Simulation summary

Zr-La-Hf-O glass (cation ratio Zr:La:Hf = 61:24:15) | r2SCAN+rVV10 (remark: a learned potential made the glass) | mass density 6.308 g/cm3 | Young's modulus of elasticity 124 GPa | mean cation coordination number 6.66 | mean bond length 2.234 Å | ΔE_form -3.71 eV per atom
Al₂₂.₈Si₁₄.₉La₃.₇O₃₆.₃N₂₂.₂ glass | r2SCAN (remark: a learned potential made the glass) | energy of formation per atom -2.353 eV per atom